DFT results

[r2SCAN] NiPd2Sb4 (C2/m): per-atom electron population of the occupied Sb(5p) states = 3.3, occupied Sb 5p band centre relative to EF = -3.49 eV
[r2SCAN+U] BiCuIrO6 (Pc): per-atom electron population of the occupied Bi(6s) states = 1.2, mean energy of the filled bismuth 6s states measured from the valence band edge = -9.28 eV, per-atom electron population of the occupied Bi(6p) states = 1.1, mean energy of the filled bismuth 6p states measured from the valence band edge = -5.03 eV, per-atom electron population of the occupied Cu(3d) states = 9.1, mean energy of the filled copper 3d states measured from the valence band edge = -3.82 eV
[r2SCAN] Yb4Mg4Fe3H22 (P-43m): per-atom electron population of the occupied Yb(5d) states = 1.8, occupied Yb 5d band centre relative to EF = -5.60 eV, per-atom electron population of the occupied Yb(4f) states = 13.8, occupied Yb 4f band centre relative to EF = -0.17 eV, per-atom electron population of the occupied Fe(3d) states = 7.2, occupied Fe 3d band centre relative to EF = -2.83 eV
[r2SCAN+rVV10] SrCeP2 (R-3m): per-atom electron population of the occupied Ce(5d) states = 2.3, per-atom electron population of the occupied Ce(4f) states = 1.0, mean energy of the filled cerium 4f states measured from the valence band edge = -0.46 eV, per-atom electron population of the occupied P(3p) states = 4.1, mean energy of the filled phosphorus 3p states measured from the valence band edge = -1.14 eV
[r2SCAN+rVV10] Ag2Te3 (Immm): per-atom electron population of the occupied Ag(4d) states = 9.9, occupied Ag 4d band centre relative to EF = -4.42 eV, per-atom electron population of the occupied Te(5s) states = 1.9, occupied Te 5s band centre relative to EF = -11.45 eV, per-atom electron population of the occupied Te(5p) states = 4.3, occupied Te 5p band centre relative to EF = -3.06 eV
[r2SCAN+U+rVV10] NaBiMnCl6 (P-31c): per-atom electron population of the occupied Bi(6s) states = 2.0, mean energy of the filled bismuth 6s states measured from the valence band edge = -8.95 eV, per-atom electron population of the occupied Bi(6p) states = 1.8, per-atom electron population of the occupied Mn(3d) states = 5.2, mean energy of the filled manganese 3d states measured from the valence band edge = -2.46 eV, per-atom electron population of the occupied Cl(3p) states = 5.6
[r2SCAN+rVV10] Li3(NH3)12AsSe4 (I-43m): per-atom electron population of the occupied As(4s) states = 1.5, mean energy of the filled arsenic 4s states measured from the valence band edge = -11.97 eV, per-atom electron population of the occupied As(4p) states = 2.9, mean energy of the filled arsenic 4p states measured from the valence band edge = -5.32 eV, per-atom electron population of the occupied N(2p) states = 4.4, mean energy of the filled nitrogen 2p states measured from the valence band edge = -5.58 eV
[r2SCAN] SrScAsO (Pmc21): per-atom electron population of the occupied O(2p) states = 5.1, mean energy of the filled oxygen 2p states measured from the valence band edge = -4.04 eV
[r2SCAN] Sc4Ru3Ga (R-3m): per-atom electron population of the occupied Ga(4p) states = 2.6, occupied Ga 4p band centre relative to EF = -2.43 eV
[r2SCAN] YPtAl5 (P4/mmm): per-atom electron population of the occupied Y(4d) states = 2.7, occupied Y 4d band centre relative to EF = -2.83 eV, per-atom electron population of the occupied Pt(5d) states = 9.0, occupied Pt 5d band centre relative to EF = -5.20 eV, per-atom electron population of the occupied Al(3p) states = 2.1, occupied Al 3p band centre relative to EF = -3.83 eV
[r2SCAN] Ca3Ni7Sn2 (R-3m): per-atom electron population of the occupied Ni(3d) states = 9.0, occupied Ni 3d band centre relative to EF = -1.68 eV, per-atom electron population of the occupied Sn(5s) states = 1.5, occupied Sn 5s band centre relative to EF = -8.15 eV, per-atom electron population of the occupied Sn(5p) states = 3.2, occupied Sn 5p band centre relative to EF = -3.86 eV
[r2SCAN] Ti4MoBi2 (I4/mcm): per-atom electron population of the occupied Ti(3d) states = 2.9, occupied Ti 3d band centre relative to EF = -1.44 eV, per-atom electron population of the occupied Mo(4d) states = 5.4, occupied Mo 4d band centre relative to EF = -2.33 eV, per-atom electron population of the occupied Bi(6s) states = 1.7, occupied Bi 6s band centre relative to EF = -11.18 eV